Computed values

1. amorphous InGaZnO4 (cooled at 270 K/ps), In atom (with a share of the trapped electrons; neighbours O at 2.10, 2.20, 2.36 and 2.37 Å; nearest metal Ga at 2.64 Å; 2.53 Å from the defect) at interstitial H (charge -1; as a hydroxyl; nearest metals Zn at 2.4 Å, Zn at 2.4 Å, In at 2.5 Å, Ga at 2.6 Å and In at 2.6 Å): LAK on r2SCAN geometries (remark: such values missed their lab check, which had only other elements; a learned potential made the glass; metals trap two of the electrons, and in HSE06 such forms are almost never as stable as charge +1) nuclear quadrupole interaction constant C_Q(¹¹⁵In) -393 MHz, quadrupolar asymmetry parameter ηQ 0.35
2. amorphous In-Zn oxide (In:Zn = 1:1), In atom (bonded to 6 O at 2.10 to 2.47 Å), defect-free, quenched sample 4: DFT (r2SCAN) (remark: such values missed their lab check, which had only other elements; a learned potential made the glass) nuclear quadrupole interaction constant C_Q(¹¹⁵In) 178 MHz, quadrupolar asymmetry parameter ηQ 0.36
3. amorphous oxide of In and Ga in the atomic ratio 1:1, In atom (bonded to 5 O; 3.65 Å from the defect) at an O vacancy (charge +2; the missing O was bonded to 1 In and 2 Ga; nearest metals In at 2.1 Å, Ga at 2.2 Å, Ga at 2.3 Å, Ga at 2.7 Å and Ga at 3.2 Å): HSE06 on r2SCAN geometries (remark: such values missed their lab check, which had only other elements; a learned potential made the glass; includes a lasting rearrangement of the glass) nuclear quadrupole interaction constant C_Q(¹¹⁵In) 153 MHz
4. a-InGaZnO (In:Ga:Zn = 2:1:1), In atom (bonded to 5 O; 3.90 Å from the defect) at an O vacancy holding two H (charge 0; as two H on metals; the missing O was bonded to 1 In, 1 Ga and 2 Zn; nearest metals In at 1.9 Å, Ga at 2.0 Å, Zn at 2.1 Å, Zn at 2.2 Å and Zn at 3.6 Å): DFT (r2SCAN) (remark: such values missed their lab check, which had only other elements; a learned potential made the glass) nuclear quadrupole interaction constant C_Q(¹¹⁵In) -287 MHz, quadrupolar asymmetry parameter ηQ 0.69
5. amorphous In-Ga-Zn oxide (In:Ga:Zn = 5:1:6), In atom (bonded to 5 O; 3.52 Å from the defect) at an O vacancy (charge 0; the missing O was bonded to 1 In and 3 Zn; nearest metals In at 1.5 Å, Zn at 1.5 Å, Zn at 2.4 Å, Zn at 2.9 Å and In at 3.5 Å): DFT (r2SCAN) (remark: such values missed their lab check, which had only other elements; a learned potential made the glass; it may ionize in a larger cell) nuclear quadrupole interaction constant C_Q(¹¹⁵In) -143 MHz, quadrupolar asymmetry parameter ηQ 0.56
6. a-InGaZnO (In:Ga:Zn = 1:2:1), In atom (bonded to 6 O; 2.58 Å from the defect) at interstitial H (charge -1; as a hydroxyl; nearest metals In at 2.5 Å, In at 2.6 Å, In at 2.6 Å, Ga at 2.9 Å and In at 3.0 Å): HSE06 on r2SCAN geometries (remark: such values missed their lab check, which had only other elements; a learned potential made the glass; it may ionize in a larger cell; metals trap two of the electrons, and in HSE06 such forms are almost never as stable as charge +1; includes a lasting rearrangement of the glass) nuclear quadrupole interaction constant C_Q(¹¹⁵In) 127 MHz
7. a-InGaZnO (In:Ga:Zn = 1:3:2), In atom (bonded to 5 O; to 6 O without the defect; 2.38 Å from the defect) at an O vacancy (charge +2; the missing O was bonded to 2 In and 1 Ga; nearest metals Ga at 2.0 Å, Ga at 2.4 Å, In at 2.4 Å, In at 3.0 Å and Ga at 3.0 Å): DFT (r2SCAN) (remark: such values missed their lab check, which had only other elements; a learned potential made the glass; includes a lasting rearrangement of the glass) nuclear quadrupole interaction constant C_Q(¹¹⁵In) -131 MHz, quadrupolar asymmetry parameter ηQ 0.85
8. amorphous In-Ga-Zn oxide (In:Ga:Zn = 3:1:1), In atom (bonded to 6 O; 2.50 Å from the defect) at an O vacancy holding two H (charge +2; as one H on metal and a hydroxyl; the missing O was bonded to 3 In; nearest metals In at 1.8 Å, In at 2.5 Å, In at 2.7 Å, Zn at 3.3 Å and In at 3.5 Å): DFT (r2SCAN) (remark: such values missed their lab check, which had only other elements; a learned potential made the glass) nuclear quadrupole interaction constant C_Q(¹¹⁵In) -297 MHz, quadrupolar asymmetry parameter ηQ 0.43
9. a-InGaZnO (In:Ga:Zn = 3:1:2), In atom (with a share of the trapped electrons; neighbours O at 2.10, 2.12, 2.13 and 2.42 Å; nearest metal In at 2.67 Å; 2.7 Å from the defect) at interstitial H (charge -1; as a hydroxyl; nearest metals Zn at 2.5 Å, Ga at 2.6 Å, Zn at 2.6 Å, Zn at 2.6 Å and In at 2.7 Å): LAK on r2SCAN geometries (remark: such values missed their lab check, which had only other elements; a learned potential made the glass; it may ionize in a larger cell; metals trap two of the electrons, and in HSE06 such forms are almost never as stable as charge +1; includes a lasting rearrangement of the glass) nuclear quadrupole interaction constant C_Q(¹¹⁵In) 290 MHz, quadrupolar asymmetry parameter ηQ 0.81
10. amorphous oxide of In and Ga in the atomic ratio 2:1, In atom (bonded to 5 O and 1 H; to 6 O without the defect; 2.17 Å from the defect) at an O vacancy holding two H (charge 0; as two H on metals; the missing O was bonded to 3 In and 1 Ga; nearest metals Ga at 1.9 Å, In at 2.2 Å, In at 2.3 Å, In at 2.5 Å and In at 3.4 Å): DFT (r2SCAN) (remark: such values missed their lab check, which had only other elements; a learned potential made the glass) nuclear quadrupole interaction constant C_Q(¹¹⁵In) -222 MHz, quadrupolar asymmetry parameter ηQ 0.30
11. a-In₂O₃, In atom (bonded to 5 O at 2.06 to 2.32 Å), defect-free, quenched sample 3: LAK on r2SCAN geometries (remark: such values missed their lab check, which had only other elements; a learned potential made the glass) nuclear quadrupole interaction constant C_Q(¹¹⁵In) -183 MHz
12. a-InGaZnO (In:Ga:Zn = 1:4:1), In atom (bonded to 6 O; 3.68 Å from the defect) at interstitial H (charge -1; as a hydroxyl; nearest metals Ga at 2.4 Å, Ga at 2.4 Å, Ga at 2.5 Å, In at 2.7 Å and In at 2.9 Å): LAK on r2SCAN geometries (remark: such values missed their lab check, which had only other elements; a learned potential made the glass; metals trap two of the electrons, and in HSE06 such forms are almost never as stable as charge +1; includes a lasting rearrangement of the glass) nuclear quadrupole interaction constant C_Q(¹¹⁵In) -80 MHz